| Crystal | Space group | Functional | Volume [Å³/atom] |
|---|---|---|---|
| B4N3P | R-3m | r2SCAN+D3(BJ) | 11 |